DFT results

Calculations on a neutral Si-on-Ge antisite defect (site 4 of 7) in ordered Ge₀.₇Si₀.₃ in Cm (Si-rich environment, 30 atoms per supercell) with r²SCAN yield a defect formation energy of 0.02 eV.
Calculations on a (110)-oriented V₅Al₄ surface in I4/mmm (18.4 Å slab) with HSE06 yield a theoretical band gap of 0.00 eV.